DFT results

Q: What does r²SCAN+rVV10 give for InHg [R-3m]?
A: The transport spin polarization (negative if minority spins dominate) is 0.00 %, the root-mean-square Fermi speed ⟨v_F²⟩^(1/2) is 14.29 10⁵ m/s, the smallest principal plasma frequency is 9.13 eV, the ρλ product is 8.4 10⁻¹⁶ Ω m², the ρ × λ (best axis) is 7.8 10⁻¹⁶ Ω m² and the ρλ along the worst axis is 8.7 10⁻¹⁶ Ω m².

Task: estimate the r2SCAN meta-GGA result for Nb4Ba2NaO12 [P4/mmm].
Answer: transport spin polarization (negative if minority spins dominate) 0.00 %, smallest principal plasma frequency 2.87 eV, plasma frequency maximized over polarization directions 2.90 eV, ρλ product 30.4 10⁻¹⁶ Ω m², ρ × λ (best axis) 30.0 10⁻¹⁶ Ω m² and ρλ along the worst axis 30.6 10⁻¹⁶ Ω m²

Q: What does r²SCAN+rVV10 give for Cd2HgAg2 [I4/mmm]?
A: The transport spin polarization (negative if minority spins dominate) is 0.00 %, the root-mean-square Fermi speed ⟨v_F²⟩^(1/2) is 14.23 10⁵ m/s, the smallest principal plasma frequency is 7.99 eV, the ρλ product is 11.1 10⁻¹⁶ Ω m², the ρ × λ (best axis) is 11.0 10⁻¹⁶ Ω m² and the ρλ along the worst axis is 11.5 10⁻¹⁶ Ω m².

Q: What does r²SCAN+rVV10 give for ordered Mg0.5Zn0.5In [P4/mmm]?
A: The transport spin polarization (negative if minority spins dominate) is 0.00 %, the root-mean-square Fermi speed ⟨v_F²⟩^(1/2) is 15.56 10⁵ m/s, the smallest principal plasma frequency is 9.57 eV, the ρλ product is 7.8 10⁻¹⁶ Ω m², the ρ × λ (best axis) is 7.5 10⁻¹⁶ Ω m² and the ρλ along the worst axis is 8.5 10⁻¹⁶ Ω m².